DFT results

DD-PBE0 on HSE06 geometries run on Al1 N1, scandium–nitrogen complex (Sc_Al–N_i), charge +1, spin 1, about Cs symmetry, nucleus: Al with 4 N at 1.83 to 1.86 Å, 1.83 Å from the atom with the most spin finished: quadrupole coupling eQVzz/h of ²⁷Al = 11.5 MHz, net spin on the atom (in its Voronoi cell) = 0.032 electrons